aqueous Si-OH at a bridgehead of the cage Si(OSiH2O)3SiH (before any attack on the bond shown by the dash) was studied in B3LYP-D4/C-PCM, where its Si-O distance (bond to the leaving group) equals 1.620 Å.